Within HISS, O-vacancy defect near the interface between Al₂O₃ and GaN(0001) (3.6 Å into the amorphous Al2O3 from interface 1, the Ga face, (0001), of GaN against Al2O3, at a site bonded to 3 Al) (remark: one site in one model; shallow levels aren't counted; a lower structure may be missing) is found to have a most stable defect charge state with the Fermi energy at the valence-band maximum of GaN of 2 e and a lowest-energy charge state with the Fermi level at the GaN CBM of 0.00 e.
Within TASK, an N vacancy near the interface of SiO2 on GaN(1-100) (0.6 Å into the GaN from interface 2, at a site bonded to 3 Ga + 1 Si) (remark: one site in one model; shallow levels aren't counted; the defect moves or rebonds away from this site; includes a wider rearrangement of the stack) is found to have a most stable defect charge state with the Fermi energy at the valence-band maximum of GaN of 3 e and a lowest-energy charge state with the Fermi level at the GaN CBM of -1 e.
Within hybrid DFT (HSE06), an H interstitial near the interface of fully strained Al₀.₂₅Ga₀.₇₅N on GaN(0001) (2.7 Å into the GaN from interface 1, the Ga face, (0001), of GaN against Al0.25Ga0.75N, bonded to 1 Ga + 1 N at charge +1, bonded to 3 Ga at charge -1) (remark: one site in one model; shallow levels aren't counted) is found to have a most stable defect charge state with the Fermi energy at the valence-band maximum of GaN of 1 e and a lowest-energy charge state with the Fermi level at the GaN CBM of -1 e.
Within hybrid DFT (HSE06), an N vacancy near the interface of Si3N4 on the polar faces of GaN (3.4 Å into the amorphous Si3N4 from interface 1, the Ga face, (0001), of GaN against Si3N4, at a site bonded to 3 Si) (remark: one site in one model; shallow levels aren't counted) is found to have a most stable defect charge state with the Fermi energy at the valence-band maximum of GaN of 1 e and a lowest-energy charge state with the Fermi level at the GaN CBM of -1 e.
an N DB with three Ga back bonds near the Al₂SiO₅/(0001) GaN interface (1.3 Å into the GaN from interface 2, the N face, (000-1), of GaN against Al2SiO5) was studied in DFT (r2SCAN) (remark: one site in one model; shallow levels aren't counted), where its most stable defect charge state with the Fermi energy at the valence-band maximum of GaN equals 0.00 e and its lowest-energy charge state with the Fermi level at the GaN CBM equals -1 e.